Calculated properties

Crystal, Space group, System, Functional, Surface energy σ [J/m^2]
(101̄0) IrAl₆Si₂ surface, P6̄2m, slab thickness = 11.5 Å, r2SCAN, 0.9
(110) Y₃ScAl₄ surface, P4/mmm, slab thickness = 9.9 Å, r2SCAN, 1.2
(100) VWAsP surface, Pmn2₁, slab thickness = 9.8 Å, r2SCAN, 2.0
(100) CoVS₃ surface, P2₁/m, slab thickness = 5.8 Å, r2SCAN+rVV10, 1.1